First-principles data

## Co2PtNiSi4 (space group Pm)
GFN1-xTB (tight binding) results
remark: doubtful: it relaxed to a cell whose proportions differ from the given one's by over 8%
GH: 56.73 GPa
VRH Young's modulus: 150.5 GPa

## cubic CsCdBr₃
r²SCAN results
GH: 14.21 GPa
VRH Young's modulus: 36.70 GPa
stiffness matrix element C11: 52.64 GPa
stiffness matrix element C12: 17.66 GPa
stiffness matrix element C44: 12.36 GPa
experiment: CsCdBr3 (P63/mmc): shear modulus 7.7 GPa (G66, approximate)

## Co2Ni (space group Cm)
PET-OMat-S (machine-learned potential) results
GH: 95.89 GPa
VRH Young's modulus: 243.1 GPa
Poisson's ratio νH in the Hill approximation: 0.267
longitudinal acoustic velocity (polycrystalline average): 5.772 km/s
shear sound speed (polycrystalline): 3.253 km/s
elastic Debye temperature θD: 487.6 K

## SnGe7 (space group P-43m), on the lattice of SnSi7
r²SCAN results
GH: 53.60 GPa
VRH Young's modulus: 137.9 GPa
stiffness matrix element C11: 158.2 GPa
stiffness matrix element C12: 82.26 GPa
stiffness matrix element C44: 67.52 GPa
Poisson's ratio νH in the Hill approximation: 0.286

## HfCrCN (space group P3m1)
PET-OMat-S (machine-learned potential) results
GH: 183.1 GPa
VRH Young's modulus: 454.3 GPa
stiffness matrix element C11: 516.7 GPa
stiffness matrix element C12: 147.1 GPa
stiffness matrix element C13: 161.3 GPa
stiffness matrix element C33: 676.6 GPa

## SrAgSeH (space group P4/nmm)
GGA-PBE results
GH: 24.04 GPa
VRH Young's modulus: 61.01 GPa
stiffness matrix element C11: 90.85 GPa
stiffness matrix element C12: 25.24 GPa
stiffness matrix element C13: 32.20 GPa

## BaSrZr2O6 (space group P4/mmm)
rigid-ion Morse (force field) results
GH: 101.7 GPa
VRH Young's modulus: 257.0 GPa
stiffness matrix element C11: 387.0 GPa
stiffness matrix element C12: 78.61 GPa
stiffness matrix element C13: 77.21 GPa
stiffness matrix element C33: 387.8 GPa

## La₂RuAlO₆ (space group P4/mmm)
PET-OMat-S (machine-learned potential) results
GH: 59.50 GPa
VRH Young's modulus: 161.3 GPa
stiffness matrix element C11: 314.5 GPa
stiffness matrix element C12: 157.8 GPa
stiffness matrix element C13: 91.26 GPa
stiffness matrix element C33: 361.1 GPa